Within transition-state theory on HSE06-D3(BJ)//r²SCAN+rVV10, the reaction Si2Cl6(g) → Si2Cl5* + Cl* (dissociative adsorption) at two bonded surface atoms (bare Si and bare Si) on otherwise H-covered Si(110) (1.25 nm² cell) (remark: r2SCAN+rVV10 missed its lab check on barriers) is found to have a log10 of the rate constant of crossing the barrier in s⁻¹ (from the adsorbed state, 800 °C) of 10.6 and a log10 of the rate constant of crossing the barrier in s⁻¹ (from the adsorbed state, 1000 °C) of 10.8. The reaction O-H* + SiH2Me2 → O-SiHMe2* + H2 (first ligand exchange) on OH-functionalized amorphous SiO2 (4.1 groups/nm²) (lateral cell size 1.45 nm²) was studied in transition-state theory on HSE06-D3(BJ)//r²SCAN+rVV10 with a CCSD(T) cluster correction (remark: r2SCAN+rVV10 missed its lab check on barriers; one patch of a glass that a learned potential made), where its log10 of the rate constant of crossing the barrier in s⁻¹ (from the adsorbed state, 300 °C) equals -3.1 and its log10 of the rate constant of crossing the barrier in s⁻¹ (from the adsorbed state, 400 °C) equals -0.9.